Simulation summary

Calculations on the elementary step CHCHCCO* + * → CHCHC* + CO* on Rh(100) with rev-vdW-DF2 yield a C-C distance in the transition state (breaking bond) of 1.92 Å, a magnitude of the transition state's imaginary frequency (rigid slab) of 454 cm-1, a net Bader charge on the adsorbate in the transition state of -0.61 e and a zero-point correction to the forward barrier of -0.05 eV.

Calculations on the CH3CCCHCCHCH* fragmentation step giving CHCHCCHC* + CH3C* on a CoSi2(110) slab with an Co/Si mixed termination with rev-vdW-DF2 yield a C-C distance in the transition state (breaking bond) of 2.11 Å, a magnitude of the transition state's imaginary frequency (rigid slab) of 324 cm-1, a net Bader charge on the adsorbate in the transition state of -3.31 e and a zero-point correction to the forward barrier of -0.03 eV.